DFT results

Compound & Symmetry & Case & Functional & Remark & Result \\
\hline
ordered Sn0.2Si0.8C & P3m1 & Sb-on-Si substitution (Sb_Si) (site 1 of 4), 1 in 16 & PET-MAD-S 1.6 (machine-learned potential) & - & energy of substitution 3.17 eV \\
CoCuAl2 intermetallic & Pmn21 & (100) slab, 4.1 Å film & PBE & doubtful: it includes the strain energy of another functional's geometry & surface energy σ 1.32 J m⁻² \\
HfZr2N3 & P-3m1 & O substituting for N (next to 3 Hf and 3 Zr), 1 in 12 & PBE & - & DOS within ~0.4 eV of EF 0.324 states/eV per atom \\
ordered Cs0.5K0.5F & P4/mmm & - & r2SCAN+D3(BJ) & - & conduction-band effective mass 0.49 m₀ \\
FeCoPt6Ni4 & I4/mmm & - & r2SCAN & - & magnetic moment 0.90 Bohr magnetons per atom \\
InGa3Te2Se2 & P3m1 & neutral Ga-on-Se antisite (site 2 of 2), 32-atom cell, from the pure elements & PBE+D3(BJ) & doubtful & defect formation enthalpy ΔHf 2.22 eV \\
TlInTe5 (thallium indium telluride) & I-4 & neutral Te monovacancy (V_Te) (4-fold site), 28-atom cell & PBEsol & doubtful: the moment doesn't fit the electron count, so bands are partly filled on this k-mesh & net spin magnetic moment per cell 1.375 Bohr magnetons; largest local spin magnetic moment μ_spin 0.103 Bohr magnetons \\
GaInSeTe & Cm & 2D slab, 1 layer & optB88-vdW & - & conduction-band effective mass 0.19 m₀ \\